Relaxed structures from a DFT study of Hf on In's site near the interface of amorphous HfO2 on amorphous In3GaZn2O8

They can include metastable forms and reference structures, such as a clean host or a free molecule. Learned potentials proposed many of the starting structures, and made any amorphous part.

A periodic cell (Ga10Hf41In29O160Zn20, net moment 1 μB), relaxed in HSE06:
260
Lattice="11 0 0 0 11 0 0 0 26.6804" pbc="T T T"
O 4.327 5.764 0.315
In 1.714 9.237 0.283
O 5.043 0.011 0.532
O 3.477 8.274 0.714
Ga 0.813 4.065 0.755
O 10.488 5.376 0.9
In 9.628 1.809 0.959
Zn 5.052 1.878 1.097
O 0.419 7.75 1.109
O 7.004 5.298 1.425
Zn 6.898 7.396 1.424
O 7.43 9.651 1.461
O 8.856 7.343 1.56
In 9.615 9.384 1.807
O 0.571 2.576 1.898
O 0.698 10.18 1.918
In 1.868 0.926 1.973
O 1.925 5.041 1.983
In 4.831 9.507 1.972
In 3.658 6.503 2.101
Zn 7.209 0.385 2.303
In 8.879 5.261 2.332
O 3.537 2.149 2.411
Ga 0.734 6.449 2.412
O 9.226 0.395 2.49
O 6.408 2.255 2.529
Zn 5.937 4.116 2.469
O 9.139 3.2 2.764
O 5.372 7.612 2.758
O 3.104 10.396 2.956
Zn 3.001 3.797 3.292
O 2.125 7.338 3.278
O 4.583 5.021 3.454
O 5.771 10.675 3.561
O 10.494 5.92 3.655
Zn 4.244 0.866 3.8
In 1.551 9.225 3.769
O 10.267 9.071 3.903
Zn 7.759 2.392 3.966
In 10.957 3.388 3.99
O 7.882 5.612 4.226
O 0.632 1.308 4.296
In 9.948 0.097 4.539
In 5.748 6.559 4.662
In 9.225 7.367 4.675
O 1.831 3.909 4.809
O 7.257 8.06 4.913
O 8.009 0.641 4.966
In 6.623 9.908 5.345
O 3.473 1.361 5.447
O 7.054 3.056 5.674
O 9.777 3.681 5.665
Ga 8.064 4.633 5.835
O 3.847 6.856 5.772
O 1.861 9.133 5.841
In 1.514 1.312 6.218
In 2.586 5.218 6.23
O 6.29 5.45 6.333
O 4.719 9.695 6.37
O 10.699 0.045 6.561
O 9.874 7.939 6.557
Ga 3.388 8.407 6.62
Ga 4.23 0.424 6.83
Zn 5.478 3.555 6.83
In 7.605 1.402 6.954
Zn 0.293 9.176 6.982
O 7.413 10.34 7.24
O 5.544 1.539 7.42
O 3.795 4.162 7.489
O 8.753 5.332 7.452
O 0.983 5.518 7.468
In 10.514 3.987 7.676
O 2.703 0.384 7.835
O 0.816 2.303 7.948
Ga 9.105 7.073 7.931
O 9.039 2.277 8.11
Zn 6.472 5.993 8.137
O 2.97 8.09 8.471
In 10.312 0.565 8.581
O 6.348 4.016 8.793
O 7.52 7.572 8.765
O 0.525 9.695 8.93
Zn 1.362 6.633 9
In 7.019 9.691 9.134
O 10.356 7.011 9.292
Zn 5.37 1.266 9.416
Zn 2.085 2.054 9.399
In 2.641 9.991 9.408
In 4.346 4.412 9.508
O 7.235 1.108 9.746
O 5.33 6.352 9.741
O 4.848 10.348 9.668
In 8.004 3.307 9.759
O 9.997 4.229 9.799
O 9.061 10.016 9.763
O 3.977 2.435 9.921
O 2.698 5.603 10.165
Ga 10.466 8.756 10.268
O 10.411 1.194 10.534
In 3.747 7.368 10.532
O 2.294 0.49 10.758
Ga 9.758 5.892 10.788
O 1.258 7.73 10.833
In 6.959 7.045 11.023
O 6.535 9.056 11.138
O 1.613 2.982 11.181
O 7.978 5.269 11.185
In 8.517 0.563 11.271
O 9.138 7.668 11.345
In 10.582 3.033 11.62
Ga 5.045 10.083 11.626
O 3.395 9.046 11.664
O 8.473 2.684 11.766
Zn 0.738 0.388 11.853
In 3.555 1.938 11.959
In 2.031 4.82 12.031
O 4.005 4.058 12.132
O 10.909 9.618 12.084
O 10.853 5.214 12.152
O 5.384 0.858 12.254
O 5.281 6.789 12.471
Hf 1.42 8.296 12.745
Zn 8.062 4.224 12.92
O 8.079 10.655 13.038
In 9.127 8.785 13.1
O 10.793 1.491 13.167
Ga 4.968 5.137 13.218
O 2.204 6.486 13.364
O 2.598 0.995 13.568
O 5.191 9.833 13.66
O 6.387 4.143 13.775
O 10.796 7.569 13.793
O 1.214 3.892 13.922
Zn 5.833 8 13.956
O 7.714 7.696 14.057
Hf 6.347 0.41 14.22
Hf 0.081 5.607 14.341
O 9.275 4.599 14.381
Zn 3.393 10.4 14.381
O 2.318 8.764 14.568
Zn 9.787 0.703 14.739
Hf 1.176 2.03 14.684
O 4.315 5.335 14.965
O 5.22 1.942 15.082
O 8.053 0.464 15.397
Hf 3.108 6.991 15.364
O 0.482 10.9 15.378
Zn 8.294 6.736 15.57
O 10.44 2.409 15.691
Hf 5.821 3.93 15.747
O 4.885 7.971 15.673
O 1.517 5.838 15.888
O 2.456 2.389 16.221
O 10.043 6.001 16.193
O 5.814 10.764 16.154
O 3.095 10.739 16.311
O 7.5 2.848 16.358
Hf 9.284 3.897 16.394
O 6.94 5.484 16.367
Hf 1.355 9.758 16.733
Hf 4.332 1.247 16.838
O 7.64 7.965 17.054
O 2.426 7.856 17.215
Hf 5.8 8.944 17.192
Hf 7.787 0.968 17.323
O 4.663 3.412 17.315
O 10.774 8.317 17.395
O 0.123 4.136 17.587
Hf 0.632 6.441 17.648
O 9.467 10.727 17.675
Hf 2.003 3.344 17.898
O 8.652 4.706 18.169
O 5.935 1.297 18.303
O 9.22 2.112 18.267
Hf 7.09 6.042 18.338
O 5.306 7.412 18.433
Hf 9.024 8.848 18.352
O 4.496 9.911 18.529
O 7.21 10.059 18.507
O 1.272 10.705 18.493
O 3.354 1.922 18.674
O 2.174 5.197 18.717
O 0.882 2.169 19.118
Hf 10.466 0.605 19.25
O 5.983 4.824 19.302
Hf 5.235 3.022 19.442
Hf 10.045 3.714 19.426
Hf 3.656 8.178 19.449
O 10.689 5.909 19.499
O 8.347 7.219 19.494
O 1.533 7.756 19.757
O 10.013 9.524 20.002
Hf 5.887 10.723 20.024
Hf 2.489 0.717 20.1
O 6.817 2.451 20.503
Hf 1.534 5.808 20.637
O 4.506 1.053 20.721
O 9.819 1.983 20.712
O 8.683 4.534 20.692
O 3.641 6.567 20.664
O 2.714 9.759 20.758
O 5.058 9.043 20.909
O 0.628 0.223 21.009
O 0.466 4.029 21.034
O 4.304 3.706 21.148
Hf 9.303 6.36 21.138
Hf 0.708 9.105 21.196
O 7.309 10.634 21.376
O 2.294 1.961 21.721
O 0.112 7.006 21.87
Hf 7.497 3.496 21.991
Hf 0.308 2.179 22.092
O 8.047 7.616 22.098
Hf 4.396 5.503 22.244
O 6.413 5.212 22.389
O 2.257 5.651 22.531
Hf 3.897 9.161 22.621
Hf 4.154 2.164 22.66
Hf 8.214 9.53 22.663
O 1.964 8.581 22.824
O 10.229 9.412 22.793
O 4.199 0.057 23.125
O 8.863 5.356 23.055
O 6.196 2.365 23.244
O 8.899 2.623 23.274
O 4.796 7.386 23.268
O 4.032 4.054 23.634
O 0.589 0.693 23.722
O 0.426 3.268 23.821
Hf 7.273 6.585 23.801
Hf 1.349 6.879 23.825
O 8.619 10.916 24.242
O 7.291 8.646 24.258
O 3.208 1.842 24.569
Hf 9.71 4.224 24.559
Hf 7.534 1.702 24.67
Hf 10.515 10.251 24.694
O 3.761 9.213 24.844
O 6.135 0.197 24.939
O 10.938 5.919 24.899
O 5.761 5.81 24.994
O 2.813 6.313 25.032
O 0.596 8.512 25.241
Hf 4.125 0.131 25.278
Hf 1.162 1.902 25.269
O 8.019 3.512 25.47
O 8.432 6.229 25.464
Hf 3.833 4.33 25.602
Hf 4.494 7.394 25.59
Hf 7.299 9.892 26.074
O 10.847 0.563 26.197
O 10.576 3.111 26.195
O 9.301 9.145 26.208
O 2.142 3.526 26.273
Zn 6.737 4.676 26.306
O 5.255 3.176 26.385
Hf 10.033 7.112 26.36
O 2.374 0.294 26.508
O 6.054 8.293 26.541
O 7.95 0.961 26.62

A periodic cell (Ga20Hf81In59O320Zn40, charge +1), relaxed in HSE06:
520
Lattice="11 11 0 -11 11 0 0 0 26.6804" pbc="T T T"
O 4.347 5.789 0.323
In 1.718 9.247 0.281
O 4.338 16.776 0.323
In 1.721 20.241 0.26
O -5.947 11.023 0.529
O 5.042 11.038 0.552
O -7.522 8.282 0.717
O 3.481 8.293 0.727
Ga 0.829 4.074 0.753
Ga 0.833 15.073 0.759
O -0.492 5.393 0.923
O -0.485 16.396 0.916
In -1.355 1.82 0.956
In -1.357 12.819 0.958
O 0.412 7.782 1.127
Zn -5.932 12.88 1.103
Zn 5.059 12.904 1.104
O 0.414 18.782 1.115
O -3.969 5.309 1.433
Zn -4.091 7.402 1.428
Zn 6.905 7.404 1.421
O -3.976 16.313 1.426
O -3.559 9.665 1.472
O 7.434 9.665 1.467
O -2.138 7.358 1.58
O -2.139 18.354 1.57
In -1.373 9.397 1.805
In -1.389 20.4 1.791
O 0.602 2.585 1.916
O 0.714 10.202 1.931
In -9.094 11.939 1.92
O 0.596 13.59 1.916
O 0.695 21.213 1.894
O 1.942 5.066 1.961
In -6.15 9.516 1.957
In 4.844 9.52 1.969
In 1.894 11.939 1.955
O 1.939 16.053 1.989
In 3.665 6.527 2.102
In 3.659 17.522 2.103
Zn -3.782 11.407 2.288
Zn 7.21 11.416 2.275
In -2.107 16.274 2.335
In -2.102 5.269 2.354
Ga 0.736 6.458 2.41
O -7.439 13.149 2.431
O 3.549 13.162 2.426
Zn -5.066 15.127 2.433
Ga 0.734 17.458 2.397
O -1.757 11.409 2.49
O 9.228 11.413 2.491
O -4.553 13.281 2.508
O 6.424 13.281 2.535
Zn 5.946 15.138 2.46
O -1.834 3.205 2.775
O -5.625 7.625 2.759
O 5.381 7.628 2.768
O -1.831 14.216 2.772
O -7.889 10.407 2.916
O 3.112 10.408 2.965
Zn 3.016 3.818 3.254
O 2.13 7.345 3.279
Zn 3.019 14.817 3.296
O 2.115 18.36 3.266
O 4.603 5.035 3.442
O 4.599 16.038 3.45
O -5.232 10.707 3.549
O 5.777 10.697 3.554
O -0.511 5.982 3.662
O -0.495 16.942 3.655
In 1.524 20.255 3.687
In 1.556 9.23 3.752
Zn -6.796 11.841 3.845
Zn 4.244 11.871 3.813
O -0.72 9.106 3.912
O -0.756 20.088 3.88
In -0.007 3.325 4.002
Zn -3.23 13.417 3.958
Zn 7.765 13.423 3.978
In -0.012 14.405 3.991
O -3.116 5.622 4.239
O -3.093 16.634 4.232
O 0.642 1.264 4.317
O 0.638 12.324 4.316
In -1.047 11.124 4.534
In 9.921 11.104 4.53
O 1.838 3.98 4.742
In -5.249 6.583 4.661
In 5.762 6.569 4.658
In -1.776 7.393 4.663
In -1.77 18.378 4.667
O 1.85 14.948 4.806
O -3.734 8.095 4.864
O 7.267 8.083 4.904
O -2.981 11.664 4.948
O 7.991 11.666 4.966
In -4.378 9.935 5.319
In 6.616 9.924 5.331
O -7.55 12.304 5.504
O 3.471 12.358 5.46
O -1.216 3.651 5.638
O -9.169 9.311 5.737
O -3.914 14.07 5.67
O 7.045 14.089 5.687
O -1.191 14.703 5.656
O 3.81 17.906 5.676
Ga -2.927 4.646 5.843
O 3.851 6.865 5.755
O 1.853 9.138 5.822
Ga -2.907 15.644 5.837
In 2.6 5.211 6.213
In 1.521 12.278 6.233
In 2.588 16.27 6.233
O -6.271 9.696 6.32
O 4.713 9.705 6.343
In -9.492 12.087 6.255
O -4.687 16.462 6.317
O -4.702 5.515 6.354
Ga -7.67 8.47 6.511
O 10.619 11.004 6.538
O -1.089 18.901 6.543
O -1.14 7.935 6.552
Ga 3.385 8.414 6.605
O -0.297 11.034 6.55
Ga 4.239 11.429 6.849
Zn -5.498 14.555 6.82
Ga -6.763 11.389 6.907
Zn 5.492 14.601 6.883
Zn 0.289 9.161 6.977
In -3.374 12.41 6.953
In 7.59 12.418 6.961
Zn 0.313 20.155 6.983
O -3.552 10.344 7.197
O 7.376 10.358 7.231
O -2.198 5.296 7.432
O -5.435 12.539 7.384
O 5.533 12.573 7.417
O 3.824 4.174 7.463
O 1.003 5.486 7.458
O 3.816 15.261 7.508
O -2.226 16.323 7.461
O 1.003 16.519 7.49
In -0.456 3.938 7.656
In -0.452 14.995 7.678
O 2.705 11.351 7.833
O 0.822 2.222 7.912
Ga -1.898 7.031 7.915
O -8.281 11.264 7.913
O 0.841 13.296 7.942
Ga -1.847 18.059 7.946
O -1.959 2.286 8.087
O -1.915 13.286 8.071
Zn -4.509 16.983 8.128
Zn -4.661 6.057 8.17
O 2.79 19.105 8.239
O 2.982 8.087 8.443
In -0.678 11.561 8.572
In 10.282 11.558 8.574
O -3.487 7.548 8.741
O 7.544 7.562 8.734
O -4.642 15.004 8.768
O 6.326 15.084 8.816
O 0.539 9.692 8.909
O 0.452 20.748 8.873
Zn 1.379 6.614 8.988
Zn 1.464 17.72 8.989
In -3.964 9.662 9.082
In 7.005 9.659 9.115
O -0.636 7 9.259
O -0.597 18.01 9.306
In 2.656 9.965 9.422
Zn -5.575 12.282 9.398
Zn 5.377 12.307 9.429
Zn -8.889 12.907 9.355
Zn 2.089 13.054 9.407
In 4.349 4.383 9.496
In -8.396 9.767 9.535
In 4.302 15.482 9.55
O -5.985 10.356 9.572
O 4.878 10.383 9.631
O 5.347 6.327 9.723
O -1.927 10.017 9.712
O -3.702 12.188 9.707
O 7.242 12.194 9.738
In -2.975 14.315 9.743
In -3 3.336 9.753
O -0.988 4.218 9.774
O -5.748 6.427 9.837
O 9.009 10.023 9.76
O -0.984 15.223 9.798
O -7.015 13.399 9.882
O 3.97 13.479 9.905
O 2.711 5.591 10.151
Ga -0.52 8.747 10.238
O 2.647 16.653 10.257
Ga -0.519 19.791 10.271
O -0.601 1.186 10.523
O -0.572 12.184 10.521
In 3.78 7.328 10.556
O -8.708 11.423 10.743
O 2.308 11.496 10.742
O 1.321 19.039 10.727
Ga -1.217 5.879 10.766
O 1.26 7.723 10.795
Ga -1.232 16.893 10.781
In 6.968 7.019 11.02
In -4.01 7.053 10.987
O 1.629 2.942 11.142
O 6.488 9.014 11.102
O -3.002 5.272 11.168
O -4.318 9.082 11.164
In -2.479 11.557 11.243
O 1.623 13.983 11.201
O -3.019 16.239 11.161
In 3.756 18.176 11.157
O -1.825 7.661 11.319
In 8.507 11.572 11.265
O -1.888 18.646 11.325
O -7.418 9.145 11.546
Ga -5.824 10.114 11.538
In -0.401 3.013 11.596
O 3.394 9.057 11.581
Ga 5.044 10.091 11.602
In -0.413 14.025 11.605
O -2.51 2.697 11.761
Zn -10.268 11.36 11.843
O -2.505 13.677 11.761
Zn 0.757 11.389 11.852
In -7.447 12.889 11.919
In 3.561 12.95 11.948
In 2.041 4.774 12.008
O 4.02 4.027 12.088
O -0.13 5.196 12.128
O -0.077 9.616 12.055
O 4.026 15.079 12.131
In 2.013 15.797 12.121
O -0.238 20.668 12.088
O -5.562 11.87 12.217
O 5.374 11.863 12.229
O -0.152 16.229 12.17
O 5.239 6.773 12.438
O -5.592 6.754 12.552
Hf 1.412 8.267 12.719
In 1.294 19.324 12.801
Zn -2.931 4.222 12.914
Zn -2.97 15.191 12.901
O 7.993 10.643 13.003
O -2.865 10.689 13.038
In -1.859 8.796 13.066
In -1.919 19.768 13.09
O -0.197 1.486 13.158
Ga 4.945 5.116 13.2
O -0.184 12.5 13.158
O 2.587 17.599 13.167
O 2.217 6.466 13.324
Ga 4.982 16.101 13.281
O 5.16 9.833 13.633
O -8.381 11.979 13.554
O 2.599 12.017 13.562
O -5.769 9.85 13.672
O -0.196 7.549 13.765
O -4.634 15.136 13.767
O 6.406 15.103 13.798
O 1.231 3.876 13.897
Zn 5.787 7.997 13.93
O -0.336 18.491 13.863
O 7.658 7.669 14.028
Zn -5.099 8.043 13.995
O 1.205 14.928 13.954
O -3.233 7.73 14.086
Hf -4.638 11.424 14.219
Hf 6.341 11.398 14.206
Hf 0.091 5.583 14.319
Zn -7.608 10.35 14.331
O -1.719 4.602 14.373
Zn 3.372 10.413 14.371
O -1.812 15.563 14.409
Hf -0.055 16.58 14.376
O 2.333 8.757 14.508
O -8.767 8.765 14.648
Hf 1.197 2.009 14.671
Zn -1.212 11.699 14.707
Zn 9.792 11.728 14.733
Hf 1.172 13.036 14.694
O 4.303 5.327 14.947
O 4.323 16.308 15.012
O -5.791 12.933 15.076
O 5.219 12.931 15.092
Hf 3.099 6.99 15.337
O -10.508 10.936 15.386
O 0.489 10.91 15.377
O -2.932 11.455 15.394
O 8.059 11.457 15.377
Hf 3.132 18 15.35
Zn -2.675 6.74 15.581
Zn -2.756 17.721 15.554
O -0.545 2.428 15.674
O -6.106 7.987 15.669
O 4.877 7.96 15.669
O -0.567 13.416 15.676
Hf -5.202 14.921 15.742
Hf 5.844 14.907 15.773
O 1.468 16.924 15.807
O 1.524 5.818 15.864
O 5.82 10.747 16.146
O -0.939 5.992 16.186
O -5.145 10.781 16.181
O -8.537 13.378 16.217
O 2.457 13.382 16.23
O -1.021 16.956 16.237
O -7.877 10.724 16.283
O 3.094 10.724 16.307
Hf -1.705 3.898 16.392
O -4.032 5.473 16.365
O -3.533 13.822 16.369
O 7.517 13.833 16.368
Hf -1.756 14.86 16.434
O -4.077 16.462 16.384
Hf -9.623 9.743 16.682
Hf 1.346 9.758 16.743
Hf -6.664 12.231 16.837
Hf 4.336 12.227 16.842
O 7.636 7.955 17.044
O -3.355 7.957 17.065
O 2.393 7.855 17.169
Hf -5.192 8.947 17.201
Hf 5.799 8.933 17.185
Hf -3.224 11.94 17.319
Hf 7.799 11.95 17.313
O -6.348 14.415 17.319
O 4.676 14.39 17.33
O 2.48 18.833 17.254
O -0.231 8.31 17.4
O -0.209 19.3 17.378
O 0.134 4.133 17.588
Hf 0.64 6.431 17.628
O 0.131 15.128 17.585
Hf 0.633 17.426 17.633
O -1.533 10.716 17.686
O 9.473 10.709 17.659
Hf 2.02 3.341 17.89
Hf 2.005 14.328 17.911
O -2.335 4.699 18.176
O -1.769 13.111 18.247
O -2.37 15.676 18.205
O -1.764 2.095 18.26
Hf -3.903 6.037 18.338
O -5.064 12.292 18.317
O 5.947 12.282 18.306
Hf -3.921 17.032 18.347
Hf -1.964 19.831 18.335
O -5.686 7.405 18.428
O 5.305 7.407 18.437
Hf -1.971 8.837 18.364
O -6.504 9.908 18.527
O 4.501 9.907 18.531
O -3.787 10.047 18.52
O 7.217 10.044 18.503
O -9.709 10.694 18.471
O 1.273 10.699 18.503
O 2.183 5.201 18.709
O -7.638 12.915 18.673
O 3.358 12.905 18.68
O 2.175 16.194 18.702
O 0.896 2.163 19.111
O 0.886 13.16 19.131
Hf -0.513 0.591 19.227
Hf -0.534 11.598 19.254
O -5.024 15.822 19.322
O 5.995 15.813 19.303
Hf -0.942 3.704 19.422
Hf -7.369 8.163 19.402
Hf -5.763 14.012 19.444
Hf 5.245 14.01 19.442
Hf -0.953 14.708 19.433
O -0.296 5.916 19.5
O -2.651 7.208 19.503
Hf 3.682 8.181 19.48
O -0.313 16.898 19.498
O -2.654 18.212 19.489
O 1.562 7.766 19.77
O 1.518 18.744 19.753
O -0.98 9.515 20.014
Hf -5.108 10.712 20.035
Hf 5.9 10.724 20.018
O -0.979 20.511 19.987
Hf -8.502 11.7 20.084
Hf 2.494 11.715 20.111
O 6.825 13.442 20.508
O -4.179 13.452 20.51
Hf 1.546 5.808 20.63
Hf 1.534 16.804 20.631
O 3.635 17.567 20.65
O -1.164 1.972 20.704
O -2.294 4.525 20.705
O 3.656 6.555 20.672
O -8.281 9.739 20.745
O -6.488 12.05 20.722
O 4.515 12.051 20.728
O -1.181 12.979 20.712
O -2.297 15.529 20.722
O 2.724 9.766 20.782
O -5.932 9.039 20.905
O 5.064 9.041 20.919
O 0.484 4.025 21.028
O -10.361 11.213 20.996
O 0.63 11.223 21.017
O 0.478 15.02 21.036
Hf -1.685 6.358 21.136
O 4.312 14.703 21.147
Hf -1.696 17.365 21.134
Hf 0.717 9.104 21.204
O -6.686 14.7 21.163
Hf 0.711 20.098 21.187
O -3.679 10.638 21.386
O 7.313 10.636 21.379
O -8.695 12.947 21.714
O 2.3 12.959 21.732
O 0.122 7.008 21.876
O 0.113 18.001 21.874
Hf -3.507 14.495 21.994
Hf 7.5 14.497 21.989
Hf 0.324 2.175 22.074
O -2.939 7.618 22.104
Hf 0.311 13.178 22.09
O -2.954 18.621 22.1
Hf 4.401 16.507 22.227
Hf 4.401 5.496 22.254
O -4.58 5.216 22.389
O -4.58 16.217 22.398
O 2.262 5.649 22.536
O 2.264 16.651 22.528
Hf -7.095 9.153 22.6
Hf 3.901 9.171 22.634
Hf -2.779 9.532 22.67
Hf 8.214 9.534 22.665
Hf -6.841 13.156 22.655
Hf 4.161 13.17 22.661
O 1.97 8.582 22.84
O -0.763 9.414 22.807
O 1.966 19.578 22.82
O -0.772 20.418 22.792
O -2.128 5.364 23.067
O -6.782 11.046 23.121
O 4.212 11.066 23.14
O -2.128 16.374 23.074
O -2.105 2.628 23.281
O -6.201 7.383 23.267
O 4.795 7.394 23.284
O -4.797 13.366 23.259
O 6.202 13.371 23.257
O -2.094 13.628 23.277
O 4.038 4.05 23.649
O 4.043 15.064 23.633
O 0.599 0.693 23.715
O 0.6 11.696 23.732
O 0.427 3.264 23.818
Hf -3.719 6.589 23.799
Hf 1.356 6.876 23.824
O 0.431 14.269 23.827
Hf -3.718 17.591 23.803
Hf 1.358 17.878 23.817
O -3.705 8.649 24.269
O 7.296 8.651 24.268
O -2.372 10.918 24.254
O 8.62 10.921 24.252
Hf -1.281 4.227 24.556
O -7.789 12.827 24.562
O 3.217 12.852 24.58
Hf -1.281 15.23 24.556
Hf -0.475 10.257 24.698
Hf -3.454 12.707 24.673
Hf 7.54 12.715 24.677
Hf -0.479 21.261 24.684
O -7.243 9.212 24.847
O -0.054 5.921 24.913
O 3.759 9.227 24.86
O -4.853 11.201 24.944
O -0.055 16.925 24.907
O -5.229 5.819 25.002
O 5.767 5.818 24.998
O 2.819 6.319 25.045
O 6.142 11.206 24.957
O 2.819 17.318 25.039
O 0.597 19.519 25.237
Hf 1.173 1.913 25.253
O 0.601 8.516 25.253
Hf -6.862 11.125 25.265
Hf 4.135 11.144 25.286
Hf 1.172 12.914 25.268
O -2.959 3.516 25.489
O -2.564 6.245 25.477
O -2.964 14.515 25.48
O -2.568 17.244 25.483
Hf 3.847 4.349 25.613
Hf -6.499 7.4 25.588
Hf 4.501 7.406 25.588
Hf 3.848 15.343 25.601
Hf -3.691 9.898 26.079
Hf 7.31 9.899 26.073
O -0.143 0.581 26.19
O -0.404 3.128 26.21
O -1.689 9.155 26.223
O -0.141 11.575 26.206
O -0.408 14.127 26.212
O -1.689 20.158 26.217
O 2.164 3.517 26.283
Zn -4.24 4.695 26.309
O 2.161 14.529 26.283
Zn -4.241 15.692 26.302
Hf -0.961 7.117 26.368
O -5.737 14.204 26.418
O 5.273 14.195 26.394
Hf -0.959 18.12 26.358
O -8.614 11.294 26.506
O 2.383 11.303 26.522
O -4.949 8.312 26.561
O 6.051 8.315 26.555
O -3.04 11.969 26.633
O 7.959 11.97 26.638
